Computed values

At the PBEsol level, neutral C_Si (site 1 of 3) in SnSi3CGe3 (P3m1, #156) (32-atom supercell) shows a density of states within about 0.4 eV of the Fermi level of 0.096 states/eV per atom.

At the PBE level, I_S in chalcopyrite CuBS2 (substitution level 1/16) shows a lattice constant a of 5.077 Å, a lattice constant c of 9.239 Å, a mean distance from the doped site to its 2 nearest neighbours of 2.445 Å and a change in volume per atom of 3.526 %.